Simulation summary

Pt2NiZn (I4/mmm), (100) surface, 5.8 Å film
functional: TM
total magnetic moment per atom: 0.25 μB/atom

YAlGe (#139), Ga atom occupying an Al lattice site, substituted fraction x = 1/10
functional: optB88-vdW
DOS within ~0.4 eV of EF: 0.433 states/eV per atom

Al2BAs3 (#44), (0 1 0) slab, film 11.4 angstroms in thickness
functional: PBEsol+D3(BJ)
theoretical Eg: 0.54 eV

SnGe3SeSTe2 (#6)
functional: DFT (PBEsol)
formation energy per atom: -0.20 eV/atom

Mg2LaZn3 (#191)
functional: hybrid DFT (HSE06)
DOS within ~0.4 eV of EF: 0.356 states/eV per atom

BaSrRhGe (#160), (11-20) slab, film 4.3 angstroms in thickness
functional: hybrid DFT (HSE06)
remark: doubtful
DOS within ~0.2 eV of EF: 0.724 states/eV per atom

Pt2Cu3 (#84), Au atom occupying a Pt lattice site, substituted fraction x = 1/12
functional: DFT (PBEsol)
ΔE_sub: 0.13 eV

wurtz-kesterite Li2ZnSnSe4, Te atom occupying a Se lattice site (site 2 of 4), substituted fraction x = 1/16
functional: DFT (r2SCAN)
ΔE_sub: 0.65 eV

V4N3, slab cut parallel to the (100) plane, roughly 8 Å in thickness, outermost V sites occupied by Nb
functional: DFT (r2SCAN)
DOS within ~0.2 eV of EF: 0.653 states/eV per atom

Ni8Au (I4/mmm)
functional: mBEEF
formation energy per atom: 0.03 eV/atom

Ag2Cu5 (#166), (11-20) slab, film 6.7 angstroms in thickness
functional: DFT (PBEsol)
theoretical Eg: 0.00 eV

YNbO4 (yttrium niobate) (#13)
functional: MACE-MPA-0 (machine-learned potential)
bulk elastic modulus: 143 GPa